DFT results

compound & symmetry & case & method & remark & result \\
\hline
HfF4(100) with one added HfF4 unit & - & ligand transfer F* + TiCl4 → Cl* + TiFCl3, which hands Cl to the added Hf atom (originally bonded to 6 F), 1.52 nm² cell & transition-state theory on ωB97M-V//r²SCAN+rVV10 & r2SCAN+rVV10 missed its lab check on barriers; a higher saddle may lie on the way; the products lie above the transition state & lg(k/s⁻¹) at 150 °C, reactant already adsorbed 10.7; lg(k/s⁻¹) at 250 °C, reactant already adsorbed 11.0; lg(k/s⁻¹) at 350 °C, reactant already adsorbed 11.3 \\
gas-phase reaction Hf(CH3)2Cp2 + cyclo[OSiH2OSiH2OSiH2] → Hf(OSiH2OSiH2OSiH2(cyclo[CHCHCHCHCH]))(CH3)2Cp & - & second reactant: a molecular model of a siloxane ring of three Si; surface modeled: silica & PBE0-D3(BJ)//ωB97X-D3(BJ) & not checked against measurements; another of the model's groups binds in the highest saddle, which may lie too low & ΔH‡ (298 K, singlet path, vs. separated reactants) 148.5 kJ/mol \\
a-Ga-Zn-O (cation ratio Ga:Zn = 1:2) & - & O atom (bonded to 1 Ga and 2 Zn; 2.82 Å from the defect) at interstitial H (charge +1; as a hydroxyl; nearest metals Zn at 2.5 Å, Zn at 2.7 Å, Zn at 2.8 Å, Ga at 2.8 Å and Ga at 3.1 Å) & HSE06 on r²SCAN geometries & such values missed their lab check; a learned potential made the glass; includes a lasting rearrangement of the glass & ¹⁷O quadrupolar coupling constant C_Q 5.30 MHz \\
InP & F-43m & Si on In's site at the In core of the 90° Shockley partial, Burgers vector 1/6⟨112⟩, line along ⟨110⟩, glide plane (111), core structure: glide set, with the double-period reconstruction, one defect per 16.7 Å of line & r2SCAN & this method missed its lab check in Si; includes the potential of a charged line, which depends on the cell & defect–dislocation interaction energy, attraction counted as positive, Fermi energy 0.54 eV above the valence band edge 0.67 eV; defect–dislocation interaction energy, attraction counted as positive, Fermi energy 1.03 eV above the valence band edge 0.67 eV \\
cubic boron arsenide & - & Hf dopant on a B site (Hf$_{\mathrm{B}}$), charge +1, Hf relaxed off the site, no free-carrier scattering & PBEsol (partly with r²SCAN force constants) + T-matrix and Boltzmann transport & the same calculation in r2SCAN missed its lab check on dopants that give free carriers; from a small supercell, whose images affect the defect strongly & lattice thermal conductivity (LTC) with 1 × 10^17 defects/cm^3 at T = 300 K 1210 W/(m K); κ$_L$ at 300 K with 1 × 10¹⁸ defects/cm³ 942 W/(m K); lattice thermal conductivity at 300 K for a defect concentration of 1 × 10¹⁹ cm⁻³ 340 W/(m K); 300 K lattice thermal conductivity at a defect density of 1E20 cm-3 81.9 W/(m K) \\
O$_2$_ads → 2 O_ads on Ru(0001) (preadsorbed acac, 2.5 nm⁻²) & - & 1.59 nm² cell, acac: acetylacetonate & harmonic transition-state theory on r²SCAN+rVV10//rev-vdW-DF2 & the same calculation in rev-vdW-DF2 missed its lab check on clean surfaces' barriers; the barrier may be far too high, as the top wasn't joined to the reactant; no saddle, as the path falls straight to the products & base-10 logarithm of the per-site reverse rate constant in s⁻¹ at 300 °C and unit coverages -19.8 \\
polar orthorhombic (Pca21) Hf0.5Zr0.5O2 with Sn on 6.25% of the cation sites and uncompensated vacancies on 3.12% of the O sites & - & stress-free, one quasi-random Hf15Zr15Sn2O62 cell, single domain, axis 1 the long one and 3 along the polarization as counted from fluorite & LDA & not checked against measurements & elastic tensor component C$_{44}$ 83 GPa; elastic tensor component C$_{55}$ 89 GPa; elastic tensor component C$_{66}$ 113 GPa \\
Cl-capped silicon (100)-(2×1) surface, one Cl on each atom of the dimers & - & B2H6 adsorbed, 1.18 nm² cell & HSE06-D3(BJ)//r²SCAN+rVV10 & not checked against measurements & E$_{ads}$ of the molecule (negative = bound) -0.20 eV \\
one Hf atom on free-standing pristine monolayer 1T-TiS2 & - & - & rev-vdW-DF2 on r²SCAN+rVV10 geometries & not checked against measurements; a lower state that displaces an atom of the sheet isn't counted & activation energy for penetration of the sheet from its lowest-energy site 1.51 eV \\
the aqueous cleavage of the Ge-H bond of GeH(GeH3)2-H (a cluster model of germanium) by water & - & 4 further explicit waters, in pure water, direct path with no adduct & r²SCAN-D4/SMD//B3LYP-D4 & this method missed its lab check & G(reactant complex) − G(separated reactants) at 25 °C 21.2 kJ/mol; free energy change at 25 °C from the separate reactants to the transition state for Ge-O bond making, Ge-H bond breaking and 5 H transfers 166.6 kJ/mol; G(product complex) − G(separated reactants) at 25 °C 19.3 kJ/mol \\
lone silver (Ag) atom on free-standing pristine monolayer 1H-MoS$_2$, lattice stretched 4% in both in-plane directions & - & where it lands & r²SCAN+rVV10 & this method missed its lab check & out-of-plane distance from the center plane of the sheet 3.17 Å \\
bare ruthenium(0001) versus amorphous SiO$_2$, OH coverage 4.1 nm⁻² & - & initial uptake of (ethylcyclopentadienyl)(pyrrolyl)ruthenium with no inhibitor, precursor at 10 Pa & transition-state theory on optB88-vdW//r²SCAN+rVV10 (no better than guessing on published processes) & r2SCAN+rVV10 missed its lab check on sticking probabilities; first steps on ideal surfaces, not a film's selectivity; one patch of a glass that a learned potential made; the limits are for a further step that takes 1 s or no time; the slab has a lower form; this approach missed its lab check on selectivity; uptake on Ru(0001) may be too high; uptake on SiO2 is rough & log10 uptake-rate ratio, Ru(0001) over SiO$_2$, at 250 °C (lower bound) 0.0; upper limit of the common logarithm of the uptake rate on Ru(0001) divided by that on SiO$_2$, 250 °C 2.4 \\
Hf adatom on free-standing 1L 1H-MoSe$_2$ with one V_Mo point defect & - & - & RPBE on r²SCAN+rVV10 geometries & not checked against measurements; a trap on the path costs more to leave; leaving the opening costs more & through-sheet diffusion barrier from where the atom lands 0.13 eV \\
IrO$_2$(110)-supported Ru_4 cluster (bare support) & - & lowest heaped or upright form & r²SCAN+rVV10 & the thin slab distorts & closest Ru···Ru contact within the cluster 2.30 Å; d$_{min}$ to surface O 2.01 Å; net Bader charge of the cluster 1.66 e; cluster net spin magnetic moment from Hirshfeld analysis 5.4 μ_B; binding energy of the cluster to the surface, relative to the free cluster in the same frozen geometry (positive if bound) 10.41 eV \\
gaseous Co(tBu-dad)2 & - & tBu-dad: 1,4-di-tert-butyl-1,4-diazabutadiene & PBE0-D3(BJ) & - & Co-N bond length (central atom to ligand) 1.970 Å; IAO partial charge of the central Co atom 1.18 e; q$_{Bader}$(Co), central atom 1.19 e \\
zinc-blende silicon carbide & - & vacancy–N defect pair (v$_{\mathrm{C}}$–N$_{\mathrm{C}}$), 3C polytype, charge 0, spin 1/2, about Cs symmetry, nucleus: C with 4 Si at 1.87 to 1.90 Å, 1.87 Å from the atom with the most spin, mean of 2 alike & PBEsol on HSE06 geometries & - & isotropic ¹³C hyperfine coupling constant 17.1 MHz; dipolar ¹³C hyperfine coupling constant T (A∥ = a$_{iso}$ + 2T) 4.43 MHz; spin density integrated over the atom's Voronoi cell 0.045 electrons \\